Simulation summary

Q: What does r²SCAN give for hexagonal MgNbB4 (magnesium niobium boride) (P6/mmm, #191)?
A: The bulk resistivity at room temperature is 15.9 μΩ-cm.